DFT results

orthorhombic palladium monosilicide, Rh at infinite dilution by r2SCAN meta-GGA -> solution energy of Rh on the Pd site -1.89 eV, enthalpy of solution of Rh substituting for Pd at the solubility limit -0.07 eV, relaxation volume of Rh on the Pd site -2.5 Å³, solute–vacancy binding energy of Rh substituting for Pd -0.21 eV